DFT results

Compound; Method; Length of the breaking Ni-Cl bond in the transition state [angstrom]; Al-Cl separation at the saddle point for the nascent bond [angstrom]; abs(ν_imag) at the TS, rigid slab [cm⁻¹]; q_Bader(ads) at the TS [e]; Zero-point energy contribution to the forward activation barrier [eV]
reaction AlH2* + NiCl2* → AlH2Cl* + NiCl* on the Al-terminated NiAl(100) surface; rev-vdW-DF2; 2.40; 2.54; 44; -3.01; 0.01